Calculations on GaAlB2N4 (R3m) (-1% biaxial strain in the (0001) plane) with DSH yield a computed bandgap of 4.70 eV.
Calculations on ordered In0.5Ga0.5Sb (P-4m2) with DFT-r2SCAN (remark: without LO-TO splitting) yield a maximum zone-center phonon frequency (no LO-TO splitting) of 212 cm⁻¹.
With DFT-r2SCAN, we obtain for Ga3Al2N2P3 (I-4m2) an a of 3.587 Å, a c lattice constant of 24.95 Å, a ρ_calc of 3.974 g/cm^3 and a mean nearest-neighbor separation of 2.134 Å.
With LDA (VWN), we obtain for Ti3Mo2Zn (Cmmm) a near-Fermi-level density of states (DOS, window half-width ≈ 0.2 eV) of 0.918 states/eV per atom.
With rVV10, we obtain for NiAsS4 (C2/m) an average volume per atom of 18.8 Å³ per atom.
With SCAN+rVV10, we obtain for NbO2F (Cc) an E_f of -3.14 eV atom⁻¹.
Calculations on Hf2Ti3NbN6 (P-3m1) with DFT-PBEsol yield a lowest ω_opt(Γ) (< 0 if imaginary) of 84.62 cm⁻¹.
With DFT-r2SCAN, we obtain for NbNiAl2 (Pmmn) an average volume per atom of 14.5 Å³ per atom.
With PBEsol+D3(BJ), we obtain for KCu2BiCl6 (R-3) (remark: doubtful: it relaxed to a cell whose proportions differ from the given one's by over 8%) an E_f of -1.00 eV atom⁻¹.
Calculations on Rh2AgZn3 (P4/mmm) with PBEsol+DMFT yield a maximum PM-phase persistent d-shell moment of 0.031 Bohr magnetons, a largest instantaneous d-shell magnetic moment of 1.045 Bohr magnetons and a m*/m_band of 1.090.
Calculations on PdCuZn2 (Pmmn) with vdW-DF2 yield a near-Fermi-level density of states (DOS, window half-width ≈ 0.4 eV) of 0.348 states/eV per atom.
With r2SCAN+rVV10, we obtain for ordered GeS1.5Se0.5 (Pm) an average volume per atom of 20.6 Å³ per atom.